First-principles data

With r2SCAN meta-GGA, we obtain for a Ga atom (bonded to 5 O at 1.87 to 2.13 Å) in amorphous oxide of In and Ga in the atomic ratio 1:5 (pristine structure from quench run 3) (remark: such values missed their lab check; a learned potential made the glass) a ⁷¹Ga quadrupolar coupling constant C_Q of -17.6 MHz and an electric field gradient asymmetry parameter of 0.74.
Calculations on a C atom (in C4H10AlO4; bonded to H, O and 2 C) of the adsorbed product of the step O-AlMe(OiPr)* + O3 → O-Al(OiPr)(OOOMe)* (earlier: AlMe2(OiPr) monomer binds at O-H and loses Me as CH4) on hydroxylated α-Al2O3 (0001) facet with bridge-bonded OH at a surface concentration of 15.3/nm² (surface concentration Γ = 0.73 nm⁻²) with r2SCAN+rVV10 (remark: the product may have lower forms) yield a length of the C–H bond of 1.10 Å, a length of the C–O bond of 1.41 Å, a smallest bonded C–C distance of 1.52 Å, a largest bond length d(C–C) of 1.53 Å and a z coordinate relative to the highest non-hydrogen atom of the slab without adsorbate of 3.4 Å.